Calculated properties

We ran r2SCAN meta-GGA on Zr3CuS6 (No. 8) and found that its crystal density is 4.25 g/cm3, its cohesive energy is 5.45 eV per atom and its density of states at the Fermi energy is 0.354 per eV per atom.